Formula; Symmetry; Case; Theory; Result
BaRu2BiP; I4mm; -; DFT (r2SCAN); "elastic stiffness coefficient c33 65.44 GPa; elastic stiffness coefficient c44 30.13 GPa; Poisson's ratio νH in the Hill approximation 0.297; longitudinal wave velocity of the polycrystalline aggregate 3.717 km/s; vt (polycrystal) 1.996 km/s; Debye temperature from elastic constants 232.5 K"
rock salt strontium oxide; -; (110)-plane biaxial strain: +2%; DFT (r2SCAN); "direction-averaged hole mass mh (harmonic mean) 0.961 m₀; strain energy per atom 7.634 meV atom⁻¹; direction-averaged in-plane stress σip (positive for tension) 3.625 GPa"